r2SCAN+rVV10 predicts that Bi3S6Y (#11) has a density of 6.02 g/cm³, an energy above competing phases of 19 meV/atom and a cohesive energy of 3.97 eV/atom.
r2SCAN predicts that the (130) facet of Ni3RuSi2 (#26) (non-spin-polarized) has a surface energy of 2.32 J/m².
r2SCAN gives BiInPt2 (#187) a bulk modulus of 126 GPa.
r2SCANh predicts that AgSbSe (#62) has a calculated band gap of 0.65 eV.
r2SCAN predicts that the (100) facet of orthorhombic AGS has a surface energy of 0.43 J/m².
r2SCAN+rVV10 gives Al3C3Y (#194) a net moment of 0.00 μB per atom.
r2SCAN+rVV10 gives CuK2NbSe4 (#70) an energy of formation of -1.09 eV per atom.
r2SCAN+rVV10 gives the (100) facet of AlMgO4Sc (#12) a semilocal ionisation energy of 7.04 eV and a semilocal electron affinity of 2.00 eV.
BEEF-vdW, on RPBE's structures gives the (210) facet of MnP-type platinum monogermanide (#62) (slab: large) an adsorption energy of CO by BEEF-vdW of -0.98 eV.
r2SCAN+D4 predicts that the (0001) facet of GeSb2Se4 (#166) has an ionization potential of 5.43 eV.
r2SCAN+rVV10 predicts that the (311) surface of Zr2Ga3 (Fdd2) has a surface energy of 2.01 J/m².
r2SCAN gives B3Mo2NiW (#63) an energy of formation of -0.49 eV per atom.
PBEsol gives C2WY (#62) a volume of 12.7 Å³ per atom.
r2SCAN gives GaNbTi2 (#63) a shear modulus of 64 GPa and a Young's modulus of 167 GPa.
RPBE predicts that the (110) facet of chalcopyrite magnesium silicon arsenide (#122) has an adsorption energy of whole NH3 in RPBE of -0.95 eV.
RPBE gives the (121) facet of Ga5SnTi4 (#83) an adsorption energy of OH by RPBE of -1.15 eV, an adsorption energy of Cl by RPBE of -1.57 eV and an adsorption energy of Cl less that of OH by RPBE of -0.416 eV.